[rVV10] BiAs3S6 [P21/m, #11]: average volume per atom = 23.5 A^3/atom
[MACE-MPA-0 (machine-learned potential)] RuCrO4 [Cmmm, #65]: average volume per atom = 10.7 A^3/atom
[HSE06] Mg4Zr4Pd3Pt5 [Cm]: average volume per atom = 17.8 A^3/atom
[MS1] Pd2MgAl [P4/mmm]: average volume per atom = 14.7 A^3/atom